Crystal	Case	Functional	Remark	Isotropic hyperfine coupling constant of ¹⁷⁷Hf [MHz]	Axial part (A∥ − A_iso)/2 of the ¹⁷⁷Hf hyperfine tensor [MHz]
monoclinic hafnia	defect pair of Sr on the Hf site and W on the Hf site, charge +1, spin 1/2, about C1 symmetry, nucleus: Hf with 7 O at 2.04 to 2.27 Å, 3.89 Å from the atom with the most spin	HSE06	this charge is never the stable one; the isotropic part lacks core polarization	5.35	2.83